Compound; Symmetry; System; experimental value; Functional; Remark; Surface energy [J/m2]
BaMnRuP2; I-4m2; (100) surface, 7.8 Å film; -; r2SCAN; doubtful: it includes the strain energy of another functional's geometry; 1.26
Ir2PdGa3; P4/mmm; (110) surface, 10.3 Å film; -; PBEsol; -; 1.57
Ag2 Ti1; P6/mmm; (10-11)-oriented surface, 11.1 Å thick layer; -; r2SCAN; -; 1.34
Sc2SbTe; R-3m; (11-20) surface, 6.2 Å film; -; PBEsol; -; 1.01
Au (gold); R-3m; (0001)-oriented surface, 4.8 Å thick layer; Au (Fm-3m): mean surface energy = 1.35 J/m² (solid-vapor); PBEsol+D3(BJ); doubtful: it includes the strain energy of another functional's geometry; 1.70
Zr2C; R-3m; (11-20) surface, 5.0 Å film; -; r2SCAN+rVV10; -; 2.72
Al3 Fe4 Si1; P4/mmm; (110)-oriented surface, 4.0 Å thick layer; -; HSE06; doubtful: it includes the strain energy of another functional's geometry; 0.96
Ni2 Pt1 Si4; R-3m; (11-20)-oriented surface, 9.2 Å thick layer; -; PET-OMat-S (machine-learned potential); -; 1.39
Au1 Bi2 Ca1; I4/mmm; (100)-oriented surface, 9.4 Å thick layer; -; r2SCAN; -; 0.43
Al2 La1 Pt1 Rh1; P4/nmm; (100)-oriented surface, 8.7 Å thick layer; -; r2SCAN; -; 1.49
Bi2 F8 Zn1; C2/m; (010)-oriented surface, 11.0 Å thick layer; -; r2SCAN; -; 0.44
Al1 Au2; I41/amd; (001)-oriented surface, 11.4 Å thick layer; -; r2SCAN; doubtful; 0.62
Cd2 Hg1 Te3; Pmn21; (100)-oriented surface, 9.2 Å thick layer; -; r2SCAN; -; 0.22
Ga3 Ni2 Rh1 Zr3; P-62m; (10-10)-oriented surface, 17.9 Å thick layer; -; HSE06; doubtful: it includes the strain energy of another functional's geometry; 2.30
Al1 As2 Ga2 N1; Cm; (010)-oriented surface, 7.5 Å thick layer; -; PBEsol; -; 0.64
Be1 Na1 P1; P4/nmm; (100)-oriented surface, 7.5 Å thick layer; -; r2SCAN; -; 0.62
Al4 As4 In1 P1; Cm; (010)-oriented surface, 4.0 Å thick layer; -; PBEsol; -; 0.64
Ag7 Cu2; R-3; (0001)-oriented surface, 13.6 Å thick layer; -; HSE06; doubtful: it includes the strain energy of another functional's geometry; 0.75
InI2 (indium diiodide); Pnna; (001)-oriented surface, 5.5 Å thick layer; -; AM05; doubtful: it includes the strain energy of another functional's geometry; 0.01
Al1 P3 Si1; Pnma; (001)-oriented surface, 6.1 Å thick layer; -; PET-OMAD-S (machine-learned potential); -; 0.49
Al6 Au2 Pd1; Immm; (001)-oriented surface, 6.3 Å thick layer; -; HSE06; doubtful: it includes the strain energy of another functional's geometry; 1.26
Ca4PbTe5; I4/mmm; (100) surface, 9.0 Å film; -; PET-OMat-S (machine-learned potential); -; 0.48
Nb2CoSi2; C2/m; (001) surface, 15.9 Å film; -; HSE06; doubtful: it includes the strain energy of another functional's geometry; 2.55
RbSiH3; P21/m; (110) surface, 14.0 Å film; -; PET-OMAD-S (machine-learned potential); -; 0.15